First-principles data

compound, case, method, remark, adsorption energy difference from the bare surface (positive if weaker) [eV]
HCO adsorbed on Mo(110) precovered with 2.3 (Cp) per nm², 1.75 nm² cell, rev-vdW-DF2, this method missed its lab check on clean surfaces; the clean surface's cell may differ in width, 0.10
Ru(tmm)(CO)3 adsorbed on Ru(0001) precovered with 10.1 O per nm², "1.59 nm² cell, tmm: trimethylenemethane", rev-vdW-DF2, this method missed its lab check on clean surfaces; an adsorbed state may be short-lived, 1.95